DFT results

* diamond-cubic Ge (space group Fd-3m), P on Ge's site next to a vacancy of Ge, at the measured lattice, charge -2, spin 1/2, about Cs symmetry, nucleus: Ge with 4 Ge at 2.46 to 2.53 Å, 2.53 Å from the atom with the most spin, mean of 2 alike: HSE06 (remark: probably depends on the cell's size; sensitive to the k-mesh; the isotropic part lacks core polarization) isotropic component of the germanium-73 hyperfine tensor -28.6 MHz, b(⁷³Ge) (hyperfine tensor with A∥ = a + 2b) -3.55 MHz